Calculated properties

Task: estimate the r2SCAN result for the (10-10) surface of Hf2TaAlC2 (P63/mmc).
Answer: vacuum work function 3.81 eV

Q: What does r²SCAN, against HSE06's band edges give for interstitial H in K3TaO4 (Pnma)?
A: The donor transition level below the conduction band minimum is 1.84 eV, the acceptor level above the VBM is 3.90 eV, the depth of the deepest CTL from the closest band edge is 1.84 eV and the formation energy of interstitial H⁺ with the Fermi level at the valence band maximum (H2 gas reference) is -2.00 eV.

Task: estimate the r2SCAN result for cubic Ba4Rh6O19 (I23).
Answer: calculated density 5.97 g/cm3, E_compound − E_competing phases 27 meV per atom, cohesive energy 4.73 eV/atom and Fermi-level density of states 0.48 per eV per atom

Q: What does r2SCAN give for orthorhombic ZrNbNi6 (Pmm2)?
A: The ΔEf is -0.33 eV/atom.

Task: estimate the r2SCAN result for the (201) surface of tetragonal Hf2TaSi2 (P4/mbm).
Answer: vacuum work function 4.34 eV

Task: estimate the r²SCAN+rVV10, against HSE06's band edges result for Na_{Cd} in monoclinic Cd4ZnBe3S8 (C2).
Answer: depth of the impurity acceptor level above the top of the valence band 0.41 eV and depth of the deepest CTL from the closest band edge 0.41 eV

Task: estimate the r2SCAN result for Pa2CuAu3 (P6/mmm).
Answer: K0 135 GPa

Q: What does r2SCAN give for the (10-11) surface of trigonal PdCu2Be3 (P-3m1)?
A: The vacuum work function is 4.65 eV.

Task: estimate the r2SCAN result for the (120) surface of tetragonal sodium monogermanide (I41/a).
Answer: surface energy per unit area 0.41 J/m²

Q: What does r2SCAN give for cubic Nb2Ni3Si (P4332)?
A: The K0 is 225 GPa.

Task: estimate the r2SCAN result for the (130) surface of orthorhombic W3BC (Cmcm).
Answer: vacuum work function 4.45 eV

Q: What does vdW-DF-cx give for trigonal LiGe6(BF4)N6F6 (P-3)?
A: The atomic volume is 13.9 Å3/atom.

Task: estimate the r2SCAN result for H_{i} in orthorhombic ScFe2SiC (Cmcm).
Answer: single-atom hydrogen binding energy in the host -0.54 eV, lattice volume expansion due to a single hydrogen interstitial 1.5 Å^3 and change in the cell's net magnetic moment due to a single hydrogen interstitial 0.33 μB

Task: estimate the r²SCAN+rVV10 result for orthorhombic Cs4RbBiNbO3 (Pca21).
Answer: total magnetic moment per atom 0.00 Bohr magnetons per atom

Q: What does r²SCAN+rVV10 give for trigonal CeThO4 (P-3m1)?
A: The calculated density is 8.70 g/cm3.

Q: What does r2SCAN give for W5Ge3 (I4/mcm)?
A: The atomic volume is 15.1 Å3/atom.

Q: What does r²SCAN+rVV10 give for CsBiMgTeO6 (P312)?
A: The atomic volume is 19.2 Å3/atom.

Task: estimate the r2SCAN result for the (010) surface of monoclinic LiSrLaTeO6 (Pc).
Answer: surface energy per unit area 1.05 J/m²

Task: estimate the r2SCAN result for rhombohedral ThTaN3 (R3c).
Answer: atomic volume 13.3 Å3/atom

Q: What does r2SCAN give for the (331) surface of half-Heusler TaIrSn (remark: may be polar)?
A: The surface energy per unit area is 2.36 J/m².

Task: estimate the r²SCAN+rVV10 result for hexagonal NaAgSc2O4 (P63/mmc).
Answer: atomic volume 12.5 Å3/atom

Q: What does r2SCAN give for cubic Fe5Co3 (Im-3m)?
A: The K0 is 206 GPa.

Task: estimate the DD-r²SCANH result for aluminium nitride.
Answer: computed band gap 6.65 eV
As measured, it has a band gap of 6.1 eV.

Task: estimate the r²SCAN+rVV10 result for tetragonal ZrNbTe8 (P4/mcc).
Answer: total magnetic moment per atom 0.00 Bohr magnetons per atom